DFT results

We ran r2SCAN meta-GGA on a (100) film of MgLa2Ga2 (about 8 Å thick (on the ordered crystal's own axes)) and found that its work function is 2.8 eV.